Simulation summary

the aqueous conversion of [Sb(C6H6O7)(OH)(H2O)] (square pyramidal, singlet, ligand bound by 1 alcohol O and 2 carboxyl O, protonated at carboxyl O ×2) to [Sb(C6H6O7)(OH)(H2O)2] (square pyramidal, singlet, ligand bound by 1 alcohol O and 1 carboxyl O, protonated at carboxyl O ×2), balanced by liquid water; ligand, in any protonation state: citrate by ωB97M-V/SMD//B3LYP-D4 with 12 explicit outer waters and a learned potential's vibrations (remark: not checked against measurements; unsure by about 10 kJ/mol) => standard Gibbs energy change (ΔG°, 25 °C) 25.0 kJ mol⁻¹
gaseous YCl2 by ωB97M-V//ωB97X-D3(BJ) => lowest-energy spin multiplicity 2
PF* → F* + P* on Al/Ni-terminated NiAl(110) by r2SCAN+rVV10//rev-vdW-DF2 (remark: not checked against measurements) => reaction energy at infinite separation of the adsorbed species -0.60 eV
model 2 of an amorphous SiO2 film on amorphous InGaZnO4, In atom (bonded to 5 O at 2.12 to 2.19 Å and 1 F at 2.36 Å; bonded to the added F; 1.8 Å into the amorphous InGaZnO4 from the interface) at an O vacancy with added 2 F (charge 0; 1.5 Å into the amorphous InGaZnO4 from the interface) in a stack by PBEsol ΔSCF on HSE06 geometries (remark: atoms' shifts narrowly missed their lab check; one small model of the interface; includes a wider rearrangement of the stack) => ΔE_B(In 3d) referenced to the average line position inside the a-InGaZnO4 layer without the defect 0.65 eV, initial-state (IS) core-level shift ΔE_IS of In 3d, with the mean binding energy inside the defect-free amorphous InGaZnO4 taken as zero 0.49 eV, final-state contribution to the In 3d core-level shift relative to the mean line inside defect-free amorphous InGaZnO4 0.16 eV
wurtzite ZnO (P63mc), As on O's site, charge +1, spin 1, about C1 symmetry, nucleus: O with 4 Zn at 1.92 to 1.99 Å, 3.34 Å from the atom with the most spin by r2SCAN on HSE06 geometries (remark: in a test radical the isotropic part was over 25% off the all-electron value) => isotropic part of the ¹⁷O hyperfine tensor -10.6 MHz, uniaxial hyperfine constant b of the oxygen-17 nucleus (A∥ = a + 2b) -5.43 MHz
Si(100)-p(2×2) (clean, buckled dimers), Si atom (bonded to 4 I) of intact adsorbed SiI4, surface coverage 0.85 nm⁻² by PBEsol ΔSCF on r2SCAN+rVV10 geometries (remark: its lab check passed, but had no case like this; at best metastable, as a reacted form is lower; less sure, as electrons probably drifted into a level that the hole pulls down) => Si 2p3/2 XPS peak position on a binding-energy scale zeroed at the adsorbate-free surface's vacuum level and calibrated with one measured line 106.74 eV, binding energy offset of the silicon 2p3/2 photoemission peak from the substrate's own peak 2.40 eV
pristine anatase TiO2(101), ordered monolayer of the thiol C8H18S (R-SH → RS* + H*, R = octyl, H* on a surface anion) by BEEF-vdW on rev-vdW-DF2 geometries (remark: not checked against measurements; a small difference, which magnifies errors; at one density or more, protons moved, so the layer isn't quite the equation's product) => reaction energy per additional molecule as coverage goes from 2.58 to 3.45 nm⁻² (negative if favourable) -0.8 eV, reaction energy per additional molecule as coverage goes from 3.45 to 5.17 nm⁻² (negative if favourable) -0.2 eV
α-cristobalite SiO2(101) with 4.9 Si-H per nm², etch step (*O)3SiH + HF(g) + NH3(g) → (*O)2SiHF + *OH + NH3(g) (HF breaking the Si-O back bond, with NH3 as the proton's relay), 1.63 nm² cell by rev-vdW-DF2//r2SCAN+rVV10 (remark: not checked against measurements; a better way to the gas may need less) => desorption energy E_des of the volatile product 0.60 eV
bare α-Al2O3(1-102), recoil ejection of Al from the surface, single trajectory, Al bonded to 5 O atoms of the slab and 0.41 Å lower than the highest atom, given 19.8 eV of kinetic energy along the outward normal, 1.22 nm² supercell, T = 0 K by r2SCAN molecular dynamics => height gained by the aluminum atom after 4.59 fs 0.54 Å, height gained by the aluminum atom after 9.53 fs 1.07 Å, height gained by the aluminum atom after 14.11 fs 1.52 Å, height gained by the aluminum atom after 20.33 fs 2.05 Å, height gained by the aluminum atom after 27.47 fs 2.58 Å, height gained by the aluminum atom after 33.87 fs 3.01 Å
gas-phase dissociation HfCl3(Me-amd)⁻ → HfCl3⁻ + Me-amd, Me-amd: N,N'-dimethylacetamidinato by ωB97M-V//ωB97X-D3(BJ) (remark: not checked against measurements) => E_diss at 0 K 4.36 eV
monoclinic Ga2O3, iron replacing gallium, neutral defect with 5 unpaired electrons on the octahedrally coordinated Ga site, at 1×10²⁰ cm⁻³, orientation-averaged by HSE06 (partly with r2SCAN force constants) + T-matrix and Boltzmann transport (remark: the same calculation in r2SCAN missed its lab check; leaves out scattering by the defect's spin or reorientation; the change in the bonds probably reaches beyond the atoms calculated) => LTC at 300 K with a 20 nm boundary MFP 5.61 W m-1 K-1, LTC at 300 K with a 100 nm boundary MFP 9.02 W m-1 K-1, LTC at 300 K with a 1000 nm boundary MFP 13.5 W m-1 K-1
a-HfO2 with a surface OH coverage of 6.7 per nm², inhibitor layer of pyridine (bound by pyridine → pyridine*), surface cell area 1.19 nm² by optB88-vdW//r2SCAN+rVV10 (remark: r2SCAN+rVV10 missed its lab check on layers' densities and losses; one patch of a glass that a learned potential made; this layer may not form) => differential reaction energy per molecule between coverages of 0 and 0.8 nm⁻² -1.40 eV
unsupported 5-cation-layer (111) slab cleaved from ferroelectric o-ZrO2 (Pca21), clean slab at -3% equibiaxial strain, polar axis along [001], surfaces named for the initial (as-cut) polarization direction by r2SCAN on r2SCAN+rVV10 geometries (remark: not checked against measurements) => bulk energy difference ΔE (equally strained parent crystal minus unstrained monoclinic P21/c) 140.7 meV per cation
one Cu adatom on Cu(111) with substitutional Mg at x = 0.25 in the first atomic layer by r2SCAN+rVV10 (remark: the added element's arrangement is assumed) => d_min(adatom–Cu) at the lowest-energy adsorption site 2.35 Å, elevation above the unadsorbed surface's outermost atom at the energetically lowest site 1.11 Å, Bader partial charge at the energetically preferred site -0.33 e, abs(μ_spin) on the adatom (Hirshfeld, lowest site) 0.00 μ_B
cyclo[C(C)CCHC(CC)CHCH]* → CCHC(CC)CHCHCC* on Ru(0001) by RPBE//rev-vdW-DF2 (remark: not checked against measurements) => reaction energy at infinite separation of the adsorbed species -0.15 eV
VSi2 (vanadium silicide) (P6222), (11-21) slab, outer planes as cut: VSi2/Si/VSi/VSi2 at depths of 0.0/1.4/1.5/1.8 Å by optB88-vdW//rev-vdW-DF2 (remark: not checked against measurements) => electron work function 4.62 eV; vs experiment: VSi2 (P6222): work function 3.2 eV (298 K)
transition state of the gas-phase oxidative addition Rh(acac)(CO) + CH4 → RhH(acac)(CH3)(CO), singlet path, step 2 of 2; acac: acetylacetonate by ωB97X-D3(BJ) => magnitude of ν_imag 617 cm^-1, sum of Hirshfeld atomic charges Σq over the fragment from reactant 1 0.05 e
cyclo[CH2CHCHCHCHCH]* on Si-terminated hexagonal MoSi2(10-11) by optB88-vdW//rev-vdW-DF2 (remark: the same calculation in rev-vdW-DF2 missed its lab check) => ΔE_form (ref. CH4(g) and H2(g)) 5.75 eV
the gas-phase reaction Si(NMe2)3(NEtMe) → SiH(NMe2)3 + MeN=CHMe by transition-state theory on ωB97M-V//PBE0-D3(BJ) (remark: not checked against measurements) => log10(k∞/s⁻¹) at 200 °C -22.1, log10(k∞/s⁻¹) at 300 °C -16.0, log10(k∞/s⁻¹) at 400 °C -11.7
Mo(110) (clean surface), reaction [O]* + Ru(tmm)(CO)3 → [O]Ru(tmm)(CO)2* + CO (Ru(tmm)(CO)3 = tricarbonyl(trimethylenemethane)ruthenium) at a full inhibitor layer of acetic acid (bound by AcOH → C2H3O* + O* + ½ H2; 3.9 per nm²), surface cell area 1.54 nm² by r2SCAN+rVV10 (remark: not checked against measurements) => ΔE_r for forming the adsorbed products from the non-interacting reactants -0.05 eV
TiSi2 (Cmcm), P on Si's site, the 4c Si site whose nearest neighbor is Si at 2.38 Å by RPBE + defect scattering theory (remark: not checked against measurements) => Δρ_0,avg/c in the dilute limit 3.18 μΩ cm per at.%
anatase TiO2:Bi,F (1 Bi replacing Ti, 1 F replacing O, 8-formula-unit cell), lowest-energy configuration found, zero stress, space group Cm, ideal anatase axes with a ≤ b by r2SCAN+rVV10 (remark: not checked against measurements; functionals give different space groups; the cell is polar, so this may be a frozen ferroelectric's response; includes local shifts around the defects) => formal-charge ionic polarization 7.2 μC/cm2
rhombohedral BaTiO3, iron replacing barium, under the most favourable growth conditions for the dopant, Δμ_Fe = 0 eV and Δμ_Ba = -4.01 eV relative to the elemental phases by r2SCAN with HSE06 band edges (remark: a lower state may be missing; the defect may not keep this charge in a larger cell; not checked against measurements) => ΔE_f(q = -1) with the Fermi energy at the VBM 5.88 eV
loss of one H atom from adsorbed CNH to the Hf/N-terminated HfN(100) surface, leaving CN* and H* by r2SCAN+rVV10//rev-vdW-DF2 (remark: the same calculation in rev-vdW-DF2 missed its lab check; the program warned about an electronic state) => activation energy from the adsorbed reactant 0.87 eV
In monomer on bare InP(110) by transition-state theory on HSE06//r2SCAN+rVV10 with r2SCAN+rVV10's prefactor (remark: the same calculation in r2SCAN+rVV10 missed its lab check on barriers) => per-path rate constant for hopping in the lowest-barrier direction at 25 °C 1.2e+09 s⁻¹, per-path rate constant for hopping in the lowest-barrier direction at 100 °C 5e+09 s⁻¹, per-path rate constant for hopping in the lowest-barrier direction at 250 °C 2.5e+10 s⁻¹, per-path rate constant for hopping in the lowest-barrier direction at 400 °C 6e+10 s⁻¹
first intermediate in the aqueous cleavage of the Si-N bond of Si(NHSiH3)(OSiH3)(OH)-NHSiH3 (a cluster model of silicon oxynitride) by F⁻, 3 further explicit waters, etchant at 1 mol/L, associative path; at this point: adduct by B3LYP-D4/C-PCM => r(Si–N_leaving) 1.740 Å, Si-F bond length (entering group) 1.788 Å, angle between the newly bound group and the leaving group at the reaction center 90 °
2H-WSe2 (P63/mmc), germanium replacing tungsten by DD-RSH-CAM => closest germanium–selenium distance, charge state -2 2.52 Å, off-centre displacement of the Ge atom at charge -2 0.09 Å
amorphous In-Ga-Zn-O (In:Ga:Zn = 2:1:2), O atom (bonded to 2 Ga and 1 Zn; 3.00 Å from the defect) at an O vacancy holding one H (charge +1; as H on metal; the missing O was bonded to 1 In, 1 Ga and 2 Zn; nearest metals Zn at 2.0 Å, Zn at 2.0 Å, Ga at 2.2 Å, In at 2.9 Å and Zn at 3.1 Å) by r2SCAN meta-GGA (remark: such values missed their lab check; a learned potential made the glass; includes a lasting rearrangement of the glass) => nuclear quadrupole coupling constant C_Q of ¹⁷O 5.55 MHz, electric-field-gradient (EFG) asymmetry η 0.35
InGaZnO4 (P2/m), Cr on Ga's site, with its cations ordered, net spin 1 μB at charge +2 and 2 μB at charge +1 by HSE06 hybrid DFT => transition level ε(2+/+) measured from the VBM 0.44 eV, transition level ε(2+/+) measured down from the CBM 2.58 eV
gas-phase reaction ZrCl4(OH2) → ZrCl4 + H2O by a collision-limit estimate on CCSD(T)//PBE0-D3(BJ) (remark: not checked against measurements) => log10(k∞,max/s⁻¹) at 200 °C 9.7, log10(k∞,max/s⁻¹) at 300 °C 10.7, log10(k∞,max/s⁻¹) at 400 °C 11.5
aqueous [Mo(OH)3(H2O)3]⁺, distorted octahedral, triplet by ωB97M-V/SMD//B3LYP-D4 with no outer waters => energy of the highest occupied molecular orbital -8.983 eV, LUMO eigenvalue (state may have diffuse character) 0.223 eV, ΔE_solv (continuum model) -391.2 kJ mol⁻¹, dipole moment about the center of mass 11.06 D
amorphous GeSe2, reaction Se-Se + HF → Se-F + H-Se of one molecule with one Se-Se bond, at one 2.31 Å bond picked as typical, with the attacked Se bonded to 1 Se and 1 Ge, and the leaving Se to 1 Se and 1 Ge at an angle of 100° to the bond, with the molecule beside it, before it reacts by r2SCAN+rVV10 (remark: a learned potential made the glass) => net Bader charge of the selenium atom under attack -0.17 e, Bader charge on the leaving Se atom -0.20 e, partial charge (Bader) on the molecule's F -0.79 e, Bader charge of the transferred hydrogen 0.72 e